{"compound": "PbAl2GaLa2", "space_group": "P-6m2", "method": "PBEsol", "density of states within about 0.2 eV of the Fermi level [states/eV per atom]": 0.449}
{"compound": "Ni3AgSn3", "space_group": "Cm", "system": "on the lattice of Ni3CuSn3", "method": "LDA", "density of states within about 0.2 eV of the Fermi level [states/eV per atom]": 0.503}
{"compound": "BiSnAu", "space_group": "R-3m", "method": "LDA", "remark": "doubtful: it relaxed to a cell whose proportions differ from the given one's by over 8%", "density of states within about 0.2 eV of the Fermi level [states/eV per atom]": 0.368}
{"compound": "CuNpAsO", "space_group": "P4/nmm", "method": "LDA", "density of states within about 0.2 eV of the Fermi level [states/eV per atom]": 1.405, "spin polarisation near the Fermi level [%]": 93.97, "largest spin moment on one atom [μB]": 2.692}
{"compound": "PtMn3", "space_group": "Pm-3n", "method": "HSE06", "density of states within about 0.2 eV of the Fermi level [states/eV per atom]": 0.461, "spin polarisation near the Fermi level [%]": -44.10, "largest spin moment on one atom [μB]": 4.099, "expt.": "PtMn3 (phase not stated): ordered moment = 3 μB (for Mn, 77 K, atomically ordered)"}
{"compound": "CsCl-type GaCo", "system": "+3.6% strain applied along the [001] axis", "method": "BLYP", "density of states within about 0.2 eV of the Fermi level [states/eV per atom]": 0.615, "mean Fermi velocity [10⁵ m/s]": 2.920, "energy relative to the unstrained cell [meV/atom]": 0.009, "uniaxial stress, positive in tension [GPa]": 0.627}
{"compound": "GaV2C", "space_group": "P63/mmc", "system": "+2.4% (10-10) biaxial strain", "method": "HSE06", "density of states within about 0.2 eV of the Fermi level [states/eV per atom]": 0.429, "energy relative to the unstrained cell [meV/atom]": 17.20, "mean in-plane stress, positive in tension [GPa]": 9.352}
{"compound": "molybdenum diarsenide", "space_group": "Cmc21", "system": "-2% (001) biaxial strain", "method": "PBEsol", "density of states within about 0.2 eV of the Fermi level [states/eV per atom]": 0.196, "energy relative to the unstrained cell [meV/atom]": 13.04, "mean in-plane stress, positive in tension [GPa]": -6.285}
{"compound": "Cu3Co5", "space_group": "R-3m", "system": "+0.75% (0001) biaxial strain", "method": "BEEF-vdW", "density of states within about 0.2 eV of the Fermi level [states/eV per atom]": 1.085, "spin polarisation near the Fermi level [%]": -74.51, "largest spin moment on one atom [μB]": 1.646}
{"compound": "Ca2In", "space_group": "Cmcm", "system": "at 4.5 GPa", "method": "LDA", "remark": "doubtful: the cell's symmetry or starting geometry may have kept it from a lower structure", "density of states within about 0.2 eV of the Fermi level [states/eV per atom]": 0.703}
{"compound": "UAsS", "space_group": "I4/mmm", "method": "PBEsol", "density of states within about 0.2 eV of the Fermi level [states/eV per atom]": 1.657, "spin polarisation near the Fermi level [%]": 74.21, "shear modulus (Hill average) [GPa]": 61.26, "Young's modulus (Hill average) [GPa]": 154.6, "elastic constant C11 [GPa]": 180.2, "elastic constant C12 [GPa]": 122.4}
{"compound": "La4AsPTe2", "space_group": "Pmm2", "system": "-1% (001) biaxial strain", "method": "optB88-vdW", "density of states within about 0.2 eV of the Fermi level [states/eV per atom]": 0.315}
{"compound": "PtS2F2", "space_group": "C2/m", "system": "P = 4.5 GPa", "method": "r2SCAN+rVV10", "density of states within about 0.2 eV of the Fermi level [states/eV per atom]": 0.404}
{"compound": "Ir7Ni3", "space_group": "C2/m", "system": "+0.75% biaxial strain in the (001) plane", "method": "r2SCAN", "density of states within about 0.2 eV of the Fermi level [states/eV per atom]": 1.034, "spin polarisation near the Fermi level [%]": -9.88, "largest spin moment on one atom [μB]": 0.773}
{"compound": "Ti3CrC2N2", "space_group": "P3m1", "system": "lattice fixed to that of CrMo3C2N2", "method": "TASK", "density of states within about 0.2 eV of the Fermi level [states/eV per atom]": 0.396}
{"compound": "Pd3PtNb2", "space_group": "Pmm2", "method": "LAK", "density of states within about 0.2 eV of the Fermi level [states/eV per atom]": 0.585}
{"compound": "In4AlN4Sb", "space_group": "R3m", "system": "+2% biaxial strain in the (0001) plane", "method": "r2SCAN", "density of states within about 0.2 eV of the Fermi level [states/eV per atom]": 0.139, "energy relative to the unstrained cell [meV/atom]": 8.960, "mean in-plane stress, positive in tension [GPa]": 4.074}
{"compound": "AlGa2N2As", "space_group": "P3m1", "method": "r2SCAN", "density of states within about 0.2 eV of the Fermi level [states/eV per atom]": 0.130}
{"compound": "Ta3Cr5", "space_group": "P4/mmm", "method": "LAK", "density of states within about 0.2 eV of the Fermi level [states/eV per atom]": 0.598}
{"compound": "HfCu2", "space_group": "I4/mmm", "system": "on the lattice of HfAu2", "method": "r2SCAN", "density of states within about 0.2 eV of the Fermi level [states/eV per atom]": 0.578, "mean Fermi velocity [10⁵ m/s]": 2.698}
{"compound": "AlCo2Si2", "space_group": "P-3m1", "system": "shear strain of +3.38% between the [1-100] and [11-20] directions", "method": "LAK", "density of states within about 0.2 eV of the Fermi level [states/eV per atom]": 0.294}
{"compound": "SnInNb6", "space_group": "Pm-3", "method": "WC", "density of states within about 0.2 eV of the Fermi level [states/eV per atom]": 1.532}
{"compound": "Al4IrCaSi2", "space_group": "P4/mmm", "system": "shear strain of +2.4% between the [100] and [001] directions", "method": "HSE12", "density of states within about 0.2 eV of the Fermi level [states/eV per atom]": 0.127}
{"compound": "Pt3Sc2Ca", "space_group": "P4/mmm", "system": "+3% [001] uniaxial strain, lateral dimensions fixed", "method": "r2SCAN", "density of states within about 0.2 eV of the Fermi level [states/eV per atom]": 0.517, "energy relative to the unstrained cell [meV/atom]": 7.570, "uniaxial stress, positive in tension [GPa]": 4.489}
{"compound": "AgPt2PdO6", "space_group": "Cmmm", "system": "+2.4% (001) biaxial strain", "method": "r2SCAN", "density of states within about 0.2 eV of the Fermi level [states/eV per atom]": 0.398, "energy relative to the unstrained cell [meV/atom]": 13.96, "mean in-plane stress, positive in tension [GPa]": 8.003}
{"compound": "VHf4C2N3", "space_group": "I4mm", "method": "AM05", "density of states within about 0.2 eV of the Fermi level [states/eV per atom]": 0.403}
{"compound": "NiHf3O", "space_group": "Cmcm", "method": "WC", "density of states within about 0.2 eV of the Fermi level [states/eV per atom]": 0.672}
{"compound": "Heusler Co2MnGe", "method": "PBEsol+SOC", "density of states within about 0.2 eV of the Fermi level [states/eV per atom]": 0.312, "largest spin moment on one atom [μB]": 2.993, "largest orbital moment on one atom, in size [μB]": 0.028, "expt.": "ordered moment = 3.6 μB (L21, for Mn)"}
{"compound": "NbAu", "space_group": "P4/mmm", "system": "-1% biaxial strain in the (001) plane", "method": "r2SCAN", "density of states within about 0.2 eV of the Fermi level [states/eV per atom]": 0.811, "mean Fermi velocity [10⁵ m/s]": 5.595, "mean in-plane stress, positive in tension [GPa]": -1.575}
{"compound": "HfNi3", "space_group": "Pmmn", "method": "LDA", "density of states within about 0.2 eV of the Fermi level [states/eV per atom]": 0.461}
{"compound": "MoV2Si2", "space_group": "P4/mbm", "system": "lattice fixed to that of Ta2MoSi2", "method": "r2SCAN", "density of states within about 0.2 eV of the Fermi level [states/eV per atom]": 0.843, "shear modulus (Hill average) [GPa]": 84.78, "Young's modulus (Hill average) [GPa]": 206.2, "elastic constant C11 [GPa]": 274.4, "elastic constant C12 [GPa]": 102.8, "elastic constant C13 [GPa]": 57.42}
{"compound": "Bi2PdBa", "space_group": "Cmcm", "method": "optPBE-vdW", "density of states within about 0.2 eV of the Fermi level [states/eV per atom]": 0.348}